Calculated properties

| Crystal | Case | Functional | Remark | Ti 2p3/2 core-level shift with respect to the substrate line [eV] |
|---|---|---|---|---|
| TiN(111), with a full layer of O in the places of the next N, and H on one O in three | surface Ti atom (bonded to H and 3 O, and to 2 Cl and Mo of the adsorbate; 0.8 Å above the adsorbate-free surface's top heavy atom) beside intact adsorbed MoCl5, coverage 1.08 per nm² | RPBE ΔSCF on r²SCAN+rVV10 geometries | its lab check passed, but had no case like this; an idealized termination; may be in another magnetic state; a bond of the surface opens; may include a change of magnetic state | 0.15 |